DFT results

YBiP2O8 (space group I-4m2), electrons in the conduction band by HSE06 + spin-orbit coupling → absolute Seebeck coefficient S(T = 900 K) at doping level N = 1e+18 cm⁻³ -769 uV/K, absolute Seebeck coefficient S(T = 900 K) at doping level N = 1e+19 cm⁻³ -571 uV/K, absolute Seebeck coefficient S(T = 900 K) at doping level N = 1e+20 cm⁻³ -373 uV/K, absolute Seebeck coefficient S(T = 900 K) at doping level N = 1e+21 cm⁻³ -183 uV/K
Hf2Ni2GaBi (space group I-42d), holes by HSE06 + spin-orbit coupling → absolute Seebeck coefficient S(T = 900 K) at doping level N = 1e+18 cm⁻³ -84 uV/K, absolute Seebeck coefficient S(T = 900 K) at doping level N = 1e+19 cm⁻³ 55 uV/K, absolute Seebeck coefficient S(T = 900 K) at doping level N = 1e+20 cm⁻³ 301 uV/K, absolute Seebeck coefficient S(T = 900 K) at doping level N = 1e+21 cm⁻³ 138 uV/K
Nb3HfO6 (space group R-3), p-type carriers by r2SCAN + spin-orbit coupling (remark: The undoped crystal's own electrons and holes change the coefficient by 10 μV/K or more up to 10¹⁸ per cm³ at 900 K, and the second set's often at heavier doping and lower temperature too. Those values hang on the gap, and on giving electrons and holes the same relaxation time. r2SCAN usually makes a gap too narrow. HSE06 gives these bands a gap of 2.00 eV) → absolute Seebeck coefficient S(T = 900 K) at doping level N = 1e+18 cm⁻³ 637 uV/K, absolute Seebeck coefficient S(T = 900 K) at doping level N = 1e+19 cm⁻³ 545 uV/K, absolute Seebeck coefficient S(T = 900 K) at doping level N = 1e+20 cm⁻³ 349 uV/K, absolute Seebeck coefficient S(T = 900 K) at doping level N = 1e+21 cm⁻³ 153 uV/K
RbSb2 (space group C2/m), p-type carriers by r2SCAN + spin-orbit coupling (remark: The undoped crystal's own electrons and holes change the coefficient by 10 μV/K or more up to 10¹⁸ per cm³ at 600 K and up to 10¹⁹ at 900 K, and the second set's often at heavier doping and lower temperature too. Those values, of which some even have their sign reversed, hang on the gap, and on giving electrons and holes the same relaxation time. r2SCAN usually makes a gap too narrow. HSE06 gives these bands a gap of 0.83 eV) → absolute Seebeck coefficient S(T = 900 K) at doping level N = 1e+18 cm⁻³ -31 uV/K, absolute Seebeck coefficient S(T = 900 K) at doping level N = 1e+19 cm⁻³ 319 uV/K, absolute Seebeck coefficient S(T = 900 K) at doping level N = 1e+20 cm⁻³ 214 uV/K, absolute Seebeck coefficient S(T = 900 K) at doping level N = 1e+21 cm⁻³ 66 uV/K
half-Heusler SnPdZr, p-type carriers by HSE06 + spin-orbit coupling → absolute Seebeck coefficient S(T = 900 K) at doping level N = 1e+18 cm⁻³ -68 uV/K, absolute Seebeck coefficient S(T = 900 K) at doping level N = 1e+19 cm⁻³ 298 uV/K, absolute Seebeck coefficient S(T = 900 K) at doping level N = 1e+20 cm⁻³ 316 uV/K, absolute Seebeck coefficient S(T = 900 K) at doping level N = 1e+21 cm⁻³ 142 uV/K
BaCaC2O6 (space group P21/m), electrons in the conduction band by HSE06 + spin-orbit coupling → absolute Seebeck coefficient S(T = 900 K) at doping level N = 1e+18 cm⁻³ -752 uV/K, absolute Seebeck coefficient S(T = 900 K) at doping level N = 1e+19 cm⁻³ -553 uV/K, absolute Seebeck coefficient S(T = 900 K) at doping level N = 1e+20 cm⁻³ -356 uV/K, absolute Seebeck coefficient S(T = 900 K) at doping level N = 1e+21 cm⁻³ -163 uV/K
SrZnBi2 (space group I4/mmm), holes by r2SCAN + spin-orbit coupling (remark: The undoped crystal's own electrons and holes change the coefficient by 10 μV/K or more up to 10²⁰ per cm³ at 300 K, up to 10²¹ at 600 K and up to 10²¹ at 900 K, and the second set's often at heavier doping and lower temperature too. Those values, of which some even have their sign reversed, hang on the overlap, and on giving electrons and holes the same relaxation time. r2SCAN can close a real gap. HSE06 gives these bands no gap) → absolute Seebeck coefficient S(T = 900 K) at doping level N = 1e+18 cm⁻³ -51 uV/K, absolute Seebeck coefficient S(T = 900 K) at doping level N = 1e+19 cm⁻³ -50 uV/K, absolute Seebeck coefficient S(T = 900 K) at doping level N = 1e+20 cm⁻³ -44 uV/K, absolute Seebeck coefficient S(T = 900 K) at doping level N = 1e+21 cm⁻³ 15 uV/K
UK4O5 (space group P-1), electrons in the conduction band by r2SCAN + spin-orbit coupling (remark: The electrons are so heavy that they may hop rather than move in bands, which the calculation assumes) → absolute Seebeck coefficient S(T = 900 K) at doping level N = 1e+18 cm⁻³ -769 uV/K, absolute Seebeck coefficient S(T = 900 K) at doping level N = 1e+19 cm⁻³ -570 uV/K, absolute Seebeck coefficient S(T = 900 K) at doping level N = 1e+20 cm⁻³ -371 uV/K, absolute Seebeck coefficient S(T = 900 K) at doping level N = 1e+21 cm⁻³ -164 uV/K
SrZrAs2O8 (space group C2/m), p-type carriers by r2SCAN + spin-orbit coupling → absolute Seebeck coefficient S(T = 900 K) at doping level N = 1e+18 cm⁻³ 824 uV/K, absolute Seebeck coefficient S(T = 900 K) at doping level N = 1e+19 cm⁻³ 625 uV/K, absolute Seebeck coefficient S(T = 900 K) at doping level N = 1e+20 cm⁻³ 427 uV/K, absolute Seebeck coefficient S(T = 900 K) at doping level N = 1e+21 cm⁻³ 226 uV/K
VSr2N3 (space group Cmce), p-type carriers by r2SCAN + spin-orbit coupling → absolute Seebeck coefficient S(T = 900 K) at doping level N = 1e+18 cm⁻³ 735 uV/K, absolute Seebeck coefficient S(T = 900 K) at doping level N = 1e+19 cm⁻³ 537 uV/K, absolute Seebeck coefficient S(T = 900 K) at doping level N = 1e+20 cm⁻³ 340 uV/K, absolute Seebeck coefficient S(T = 900 K) at doping level N = 1e+21 cm⁻³ 153 uV/K
Ba5Si8O21 (space group C2/c), p-type carriers by hybrid DFT (HSE06) (remark: The holes are so heavy that they may hop rather than move in bands, which the calculation assumes) → absolute Seebeck coefficient S(T = 900 K) at doping level N = 1e+18 cm⁻³ 817 uV/K, absolute Seebeck coefficient S(T = 900 K) at doping level N = 1e+19 cm⁻³ 618 uV/K, absolute Seebeck coefficient S(T = 900 K) at doping level N = 1e+20 cm⁻³ 421 uV/K, absolute Seebeck coefficient S(T = 900 K) at doping level N = 1e+21 cm⁻³ 227 uV/K
Al2O3 (space group Pna21), electrons in the conduction band by HSE06 + spin-orbit coupling → absolute Seebeck coefficient S(T = 900 K) at doping level N = 1e+18 cm⁻³ -513 uV/K, absolute Seebeck coefficient S(T = 900 K) at doping level N = 1e+19 cm⁻³ -317 uV/K, absolute Seebeck coefficient S(T = 900 K) at doping level N = 1e+20 cm⁻³ -139 uV/K
Ba3ZnSb2O9 (space group P63/mmc), holes by r2SCAN + spin-orbit coupling → absolute Seebeck coefficient S(T = 900 K) at doping level N = 1e+18 cm⁻³ 829 uV/K, absolute Seebeck coefficient S(T = 900 K) at doping level N = 1e+19 cm⁻³ 630 uV/K, absolute Seebeck coefficient S(T = 900 K) at doping level N = 1e+20 cm⁻³ 432 uV/K, absolute Seebeck coefficient S(T = 900 K) at doping level N = 1e+21 cm⁻³ 235 uV/K
SnBe2SiP4 (space group I-4), p-type carriers by HSE06 + spin-orbit coupling → absolute Seebeck coefficient S(T = 900 K) at doping level N = 1e+18 cm⁻³ 647 uV/K, absolute Seebeck coefficient S(T = 900 K) at doping level N = 1e+19 cm⁻³ 450 uV/K, absolute Seebeck coefficient S(T = 900 K) at doping level N = 1e+20 cm⁻³ 262 uV/K, absolute Seebeck coefficient S(T = 900 K) at doping level N = 1e+21 cm⁻³ 117 uV/K
TaSe3 (space group P21/m), electrons in the conduction band by HSE06 + spin-orbit coupling → absolute Seebeck coefficient S(T = 900 K) at doping level N = 1e+18 cm⁻³ 2 uV/K, absolute Seebeck coefficient S(T = 900 K) at doping level N = 1e+19 cm⁻³ 0 uV/K, absolute Seebeck coefficient S(T = 900 K) at doping level N = 1e+20 cm⁻³ -22 uV/K, absolute Seebeck coefficient S(T = 900 K) at doping level N = 1e+21 cm⁻³ -29 uV/K
MgSrSi (space group Pnma), electrons in the conduction band by r2SCAN + spin-orbit coupling (remark: The undoped crystal's own electrons and holes change the coefficient by 10 μV/K or more up to 10¹⁸ per cm³ at 300 K, up to 10¹⁹ at 600 K and up to 10²⁰ at 900 K, and the second set's often at heavier doping and lower temperature too. Those values hang on the gap, and on giving electrons and holes the same relaxation time. r2SCAN usually makes a gap too narrow. HSE06 gives these bands a gap of 0.35 eV) → absolute Seebeck coefficient S(T = 900 K) at doping level N = 1e+18 cm⁻³ -59 uV/K, absolute Seebeck coefficient S(T = 900 K) at doping level N = 1e+19 cm⁻³ -113 uV/K, absolute Seebeck coefficient S(T = 900 K) at doping level N = 1e+20 cm⁻³ -234 uV/K, absolute Seebeck coefficient S(T = 900 K) at doping level N = 1e+21 cm⁻³ -131 uV/K
ordered CdTe0.875Se0.125 (space group F-43m), p-type carriers by r2SCAN + spin-orbit coupling (remark: The undoped crystal's own electrons and holes change the coefficient by 10 μV/K or more up to 10¹⁸ per cm³ at 900 K, and the second set's often at heavier doping and lower temperature too. Those values hang on the gap, and on giving electrons and holes the same relaxation time. r2SCAN usually makes a gap too narrow. HSE06 gives these bands a gap of 1.12 eV) → absolute Seebeck coefficient S(T = 900 K) at doping level N = 1e+18 cm⁻³ 476 uV/K, absolute Seebeck coefficient S(T = 900 K) at doping level N = 1e+19 cm⁻³ 426 uV/K, absolute Seebeck coefficient S(T = 900 K) at doping level N = 1e+20 cm⁻³ 236 uV/K, absolute Seebeck coefficient S(T = 900 K) at doping level N = 1e+21 cm⁻³ 81 uV/K
CaN6 (space group Fddd), electrons in the conduction band by HSE06 + spin-orbit coupling → absolute Seebeck coefficient S(T = 900 K) at doping level N = 1e+18 cm⁻³ -653 uV/K, absolute Seebeck coefficient S(T = 900 K) at doping level N = 1e+19 cm⁻³ -455 uV/K, absolute Seebeck coefficient S(T = 900 K) at doping level N = 1e+20 cm⁻³ -265 uV/K, absolute Seebeck coefficient S(T = 900 K) at doping level N = 1e+21 cm⁻³ -120 uV/K
Sr2OI2 (space group Ibam), electrons in the conduction band by HSE06 + spin-orbit coupling → absolute Seebeck coefficient S(T = 900 K) at doping level N = 1e+18 cm⁻³ -574 uV/K, absolute Seebeck coefficient S(T = 900 K) at doping level N = 1e+19 cm⁻³ -377 uV/K, absolute Seebeck coefficient S(T = 900 K) at doping level N = 1e+20 cm⁻³ -193 uV/K
InBiSeS2 (space group P21/m), electrons in the conduction band by r2SCAN + spin-orbit coupling (remark: The undoped crystal's own electrons and holes change the coefficient by 10 μV/K or more up to 10¹⁸ per cm³ at 900 K, and the second set's often at heavier doping and lower temperature too. Those values hang on the gap, and on giving electrons and holes the same relaxation time. r2SCAN usually makes a gap too narrow. HSE06 gives these bands a gap of 1.35 eV) → absolute Seebeck coefficient S(T = 900 K) at doping level N = 1e+18 cm⁻³ -527 uV/K, absolute Seebeck coefficient S(T = 900 K) at doping level N = 1e+19 cm⁻³ -396 uV/K, absolute Seebeck coefficient S(T = 900 K) at doping level N = 1e+20 cm⁻³ -210 uV/K, absolute Seebeck coefficient S(T = 900 K) at doping level N = 1e+21 cm⁻³ -69 uV/K
27R-SiC (space group R3m), p-type carriers by HSE06 + spin-orbit coupling → absolute Seebeck coefficient S(T = 900 K) at doping level N = 1e+18 cm⁻³ 735 uV/K, absolute Seebeck coefficient S(T = 900 K) at doping level N = 1e+19 cm⁻³ 537 uV/K, absolute Seebeck coefficient S(T = 900 K) at doping level N = 1e+20 cm⁻³ 340 uV/K
La4N2Se2S (space group C2/m), p-type carriers by HSE06 + spin-orbit coupling → absolute Seebeck coefficient S(T = 900 K) at doping level N = 1e+18 cm⁻³ 640 uV/K, absolute Seebeck coefficient S(T = 900 K) at doping level N = 1e+19 cm⁻³ 443 uV/K, absolute Seebeck coefficient S(T = 900 K) at doping level N = 1e+20 cm⁻³ 253 uV/K, absolute Seebeck coefficient S(T = 900 K) at doping level N = 1e+21 cm⁻³ 110 uV/K
ZnBaO2 (space group P3121), electrons in the conduction band by HSE06 + spin-orbit coupling → absolute Seebeck coefficient S(T = 900 K) at doping level N = 1e+18 cm⁻³ -516 uV/K, absolute Seebeck coefficient S(T = 900 K) at doping level N = 1e+19 cm⁻³ -320 uV/K, absolute Seebeck coefficient S(T = 900 K) at doping level N = 1e+20 cm⁻³ -141 uV/K
LaAl(BO3)2 (space group R-3), holes by r2SCAN + spin-orbit coupling → absolute Seebeck coefficient S(T = 900 K) at doping level N = 1e+18 cm⁻³ 881 uV/K, absolute Seebeck coefficient S(T = 900 K) at doping level N = 1e+19 cm⁻³ 682 uV/K, absolute Seebeck coefficient S(T = 900 K) at doping level N = 1e+20 cm⁻³ 484 uV/K, absolute Seebeck coefficient S(T = 900 K) at doping level N = 1e+21 cm⁻³ 285 uV/K
AgBO2 (space group I-42d), p-type carriers by r2SCAN + spin-orbit coupling → absolute Seebeck coefficient S(T = 900 K) at doping level N = 1e+18 cm⁻³ 900 uV/K, absolute Seebeck coefficient S(T = 900 K) at doping level N = 1e+19 cm⁻³ 704 uV/K, absolute Seebeck coefficient S(T = 900 K) at doping level N = 1e+20 cm⁻³ 505 uV/K, absolute Seebeck coefficient S(T = 900 K) at doping level N = 1e+21 cm⁻³ 308 uV/K
BaS3O9 (space group P21), p-type carriers by HSE06 + spin-orbit coupling (remark: The holes are so heavy that they may hop rather than move in bands, which the calculation assumes) → absolute Seebeck coefficient S(T = 900 K) at doping level N = 1e+18 cm⁻³ 807 uV/K, absolute Seebeck coefficient S(T = 900 K) at doping level N = 1e+19 cm⁻³ 609 uV/K, absolute Seebeck coefficient S(T = 900 K) at doping level N = 1e+20 cm⁻³ 410 uV/K, absolute Seebeck coefficient S(T = 900 K) at doping level N = 1e+21 cm⁻³ 206 uV/K
CuRb3O2 (space group P21/c), electrons in the conduction band by r2SCAN + spin-orbit coupling → absolute Seebeck coefficient S(T = 900 K) at doping level N = 1e+18 cm⁻³ -602 uV/K, absolute Seebeck coefficient S(T = 900 K) at doping level N = 1e+19 cm⁻³ -404 uV/K, absolute Seebeck coefficient S(T = 900 K) at doping level N = 1e+20 cm⁻³ -214 uV/K, absolute Seebeck coefficient S(T = 900 K) at doping level N = 1e+21 cm⁻³ -53 uV/K
La3NS3 (space group Pnma), p-type carriers by HSE06 + spin-orbit coupling → absolute Seebeck coefficient S(T = 900 K) at doping level N = 1e+18 cm⁻³ 770 uV/K, absolute Seebeck coefficient S(T = 900 K) at doping level N = 1e+19 cm⁻³ 572 uV/K, absolute Seebeck coefficient S(T = 900 K) at doping level N = 1e+20 cm⁻³ 374 uV/K, absolute Seebeck coefficient S(T = 900 K) at doping level N = 1e+21 cm⁻³ 182 uV/K
HfSr4O6 (space group R-3c), p-type carriers by HSE06 + spin-orbit coupling (remark: The holes are so heavy that they may hop rather than move in bands, which the calculation assumes) → absolute Seebeck coefficient S(T = 900 K) at doping level N = 1e+18 cm⁻³ 868 uV/K, absolute Seebeck coefficient S(T = 900 K) at doping level N = 1e+19 cm⁻³ 670 uV/K, absolute Seebeck coefficient S(T = 900 K) at doping level N = 1e+20 cm⁻³ 472 uV/K, absolute Seebeck coefficient S(T = 900 K) at doping level N = 1e+21 cm⁻³ 276 uV/K
Ag2BeSiSe4 (space group I-4), holes by HSE06 + spin-orbit coupling → absolute Seebeck coefficient S(T = 900 K) at doping level N = 1e+18 cm⁻³ 774 uV/K, absolute Seebeck coefficient S(T = 900 K) at doping level N = 1e+19 cm⁻³ 576 uV/K, absolute Seebeck coefficient S(T = 900 K) at doping level N = 1e+20 cm⁻³ 379 uV/K, absolute Seebeck coefficient S(T = 900 K) at doping level N = 1e+21 cm⁻³ 188 uV/K
orthorhombic AgCsCl2, electrons in the conduction band by HSE06 + spin-orbit coupling → absolute Seebeck coefficient S(T = 900 K) at doping level N = 1e+18 cm⁻³ -518 uV/K, absolute Seebeck coefficient S(T = 900 K) at doping level N = 1e+19 cm⁻³ -321 uV/K, absolute Seebeck coefficient S(T = 900 K) at doping level N = 1e+20 cm⁻³ -142 uV/K
pyrite FeS2 (space group Pa-3), electrons in the conduction band by r2SCAN + spin-orbit coupling (remark: The undoped crystal's own electrons and holes change the coefficient by 10 μV/K or more up to 10¹⁸ per cm³ at 900 K, and the second set's often at heavier doping and lower temperature too. Those values hang on the gap, and on giving electrons and holes the same relaxation time. r2SCAN usually makes a gap too narrow) → absolute Seebeck coefficient S(T = 900 K) at doping level N = 1e+18 cm⁻³ -416 uV/K, absolute Seebeck coefficient S(T = 900 K) at doping level N = 1e+19 cm⁻³ -334 uV/K, absolute Seebeck coefficient S(T = 900 K) at doping level N = 1e+20 cm⁻³ -159 uV/K